Computed values

Q: What does DFT-PBEsol give for a (210)-oriented surface of cubic Ba1 Ga3 Ru1 (Pm-3m)?
A: The work function Φ is 3.37 eV.

Task: estimate the DFT-PBEsol result for a (011)-oriented surface of orthorhombic Ge1 Ir1 (Pnma).
Answer: work function Φ 4.73 eV

Task: estimate the DFT-r2SCAN result for a (112)-oriented surface of tetragonal Ge1 Zr2 (I4/mcm).
Answer: work function Φ 3.47 eV

Task: estimate the DFT-r2SCAN result for a (113)-oriented surface of monoclinic Nb3 Ru1 Ta6 (P2<sub>1</sub>/m).
Answer: work function Φ 4.66 eV

Task: estimate the DFT-r2SCAN result for a (112)-oriented surface of tetragonal Al1 Mn6 Si1 (P4/mmm).
Answer: work function Φ 4.59 eV

Q: What does RPBE give for a (332)-oriented surface of tetragonal B1 Ni2 (I4/mcm) (no spin)?
A: The work function Φ is 4.86 eV.

Task: estimate the r2SCAN+rVV10 result for a (110)-oriented surface of tetragonal Cd2 Hg1 (I4/mmm).
Answer: work function Φ 3.99 eV

Task: estimate the r2SCAN+rVV10 result for a (101)-oriented surface of orthorhombic La3 Pt1 Sn1 (Pnma).
Answer: work function Φ 2.62 eV

Q: What does DFT-r2SCAN give for the (103) surface of Sc11Ge10 (I4/mmm)?
A: The work function Φ is 3.22 eV.

Q: What does DFT-r2SCAN give for a (116)-oriented surface of tetragonal Dy1 Mn2 Si2 (I4/mmm)?
A: The work function Φ is 3.77 eV.

Task: estimate the r2SCAN+rVV10 result for a (001)-oriented surface of orthorhombic Cd3 K1 Rh1 (Imma).
Answer: work function Φ 3.35 eV

Task: estimate the DFT-r2SCAN result for a (20-25)-oriented surface of rhombohedral Cu3 Mg2 Rh1 (R-3m).
Answer: work function Φ 3.88 eV

Task: estimate the DFT-r2SCAN result for the (10-10) surface of NiAs-type CrSb (P63/mmc).
Answer: work function Φ 4.97 eV

Task: estimate the r2SCAN+rVV10 result for a (11-22)-oriented surface of hexagonal Ag1 Sn3 Ti5 (P6<sub>3</sub>/mcm).
Answer: work function Φ 4.20 eV

Task: estimate the DFT-r2SCAN result for a (20-21)-oriented surface of hexagonal In1 Y3 (P6<sub>3</sub>/mmc).
Answer: work function Φ 3.30 eV

Q: What does DFT-r2SCAN give for a (01-12)-oriented surface of rhombohedral Ag3 Sn1 Te3 (R-3)?
A: The work function Φ is 5.06 eV.

Task: estimate the DFT-r2SCAN result for a (01-12)-oriented surface of rhombohedral Cu1 S4 Ti2 (R-3m).
Answer: work function Φ 4.86 eV

Q: What does r2SCAN+rVV10 give for the (10-14) surface of Sn2BiTe (R-3m)?
A: The work function Φ is 4.40 eV.

Task: estimate the DFT-PBEsol result for a (001)-oriented surface of tetragonal Bi1 Sn2 Sr5 (I4/mcm).
Answer: work function Φ 3.37 eV

Q: What does DFT-r2SCAN give for a (10-2)-oriented surface of monoclinic B1 Fe1 Mn1 (C2/m)?
A: The work function Φ is 4.71 eV.

Q: What does DFT-r2SCAN give for the (113) surface of ZrMoAl6 (P4/mmm)?
A: The work function Φ is 4.16 eV.

Q: What does DFT-r2SCAN give for a (201)-oriented surface of orthorhombic Ga1 La1 Pd2 (Pnma)?
A: The work function Φ is 3.55 eV.

Task: estimate the DFT-r2SCAN result for a (01-12)-oriented surface of rhombohedral Gd1 Ni3 (R-3m).
Answer: work function Φ 3.64 eV

Q: What does DFT-PBEsol give for the (321) surface of Zr4TaAl3 (I4/mcm)?
A: The work function Φ is 4.01 eV.

Q: What does DFT-r2SCAN give for the (112) surface of LaMg2Ni (Cmcm) (no spin)?
A: The work function Φ is 3.38 eV.

Q: What does r2SCAN+rVV10 give for the (110) surface of Mn5GeSi2 (Cmcm)?
A: The work function Φ is 4.82 eV.

Task: estimate the DFT-r2SCAN result for a (001)-oriented surface of tetragonal Al2 Ca1 Pt2 (I4/mmm).
Answer: work function Φ 2.66 eV

Q: What does DFT-r2SCAN give for the (112) surface of Nb4GaB (P4/mcc)?
A: The work function Φ is 3.77 eV.

Q: What does r2SCAN+rVV10 give for a (40-1)-oriented surface of monoclinic In2 La1 Ni2 (C2/m) (no spin)?
A: The work function Φ is 3.85 eV.

Q: What does r2SCAN+rVV10 give for a (012)-oriented surface of orthorhombic Ir1 Si1 Ta1 (Pnma)?
A: The work function Φ is 4.61 eV.

Task: estimate the DFT-r2SCAN result for the (100) surface of UAl4 (Imma).
Answer: work function Φ 3.75 eV

Q: What does r2SCAN+rVV10 give for a (0001)-oriented surface of hexagonal Bi3 Cu1 Zr5 (P6<sub>3</sub>/mcm)?
A: The work function Φ is 3.40 eV.